RuSi (Pm-3m) (in shear on (110) along [1-10], other stresses relaxed) was studied in r²SCAN (remark: past the first instability in r2SCAN), where its min. Ru-Ru distance at max. stress (neighbors defined at zero strain) equals 2.74 angstrom, its max. Ru-Ru interatomic distance at max. stress (zero-strain neighbor list) equals 3.19 angstrom, its min. Si-Si distance at max. stress (neighbors defined at zero strain) equals 2.74 angstrom, its max. Si-Si interatomic distance at max. stress (zero-strain neighbor list) equals 3.19 angstrom, its shortest interatomic distance d(Ru–Si) at the highest stress for pairs that were neighbours before straining equals 2.5 angstrom and its largest separation of initially neighbouring ruthenium and silicon atoms at the highest stress reached equals 2.59 angstrom.